Computed values

Crystal, Space group, Case, Theory, Relative energy taking the P1 atomic ordering with 54% unlike-species pairs as zero [meV atom⁻¹]
triclinic SrAs₂Se₃S, P1, "P1 configuration, 36% heteroatomic pairs", r2SCAN, 14.77